Simulation summary

Within DFT-r2SCAN, tetragonal Ag1 Hg2 Pd5 in I4/mmm is found to have a formation energy of -0.16 eV/atom.

tetragonal Ac2 Ba1 O4 in I-42d was studied in DFT-r2SCAN, where its formation energy equals -3.28 eV/atom.

Ca2Sn3Si3O11 in P-6 was studied in r²SCAN+rVV10, where its formation energy equals -2.67 eV/atom.

tetragonal Zn1 Zr2 in I4/mmm was studied in DFT-r2SCAN, where its formation energy equals -0.20 eV/atom.

orthorhombic N1 Na2 in Cmm2 was studied in rev-vdW-DF2, where its formation energy equals -0.04 eV/atom.

Within HSE06+D3, orthorhombic Ga2Se3 in Imm2 is found to have a formation energy of -0.69 eV/atom. As measured, Ga2Se3 (phase not stated) has a formation enthalpy of -0.8416 eV/atom.

Within DFT-HSE06, rhombohedral O12 Se1 Tm6 in R-3 is found to have a formation energy of -3.16 eV/atom.

cubic lutetia (non-spin-polarized) was studied in DFT-r2SCAN, where its formation energy equals -3.86 eV/atom. As measured, Lu2O3 (Ia-3) has a formation enthalpy of -449.8 kcal/mol (298 K).

Within r²SCAN+rVV10, monoclinic Hg1 Te6 in C2/c is found to have a formation energy of -0.03 eV/atom.

Within DFT-r2SCAN, Sr2TeF2 in I4/mmm is found to have a formation energy of -3.35 eV/atom.

rhombohedral Ni1 Pd1 Rh2 Y4 in R-3m was studied in DFT-PBEsol, where its formation energy equals -0.71 eV/atom.

triclinic Cl4 Mg1 Pd1 in P-1 was studied in DFT-r2SCAN, where its formation energy equals -1.38 eV/atom.

Within r²SCAN+U, monoclinic Hf1 Lu4 O14 Ti3 in Cc is found to have a formation energy of -3.69 eV/atom.

Within DFT-r2SCAN, tetragonal Re1 Si4 V11 in P-42m is found to have a formation energy of -0.55 eV/atom.

Within DFT-r2SCAN, monoclinic N9 Sn3 V1 Zn5 in P2<sub>1</sub> is found to have a formation energy of -0.25 eV/atom.

Within DFT-r2SCAN, TiTaCS2 in Pnma is found to have a formation energy of -1.17 eV/atom.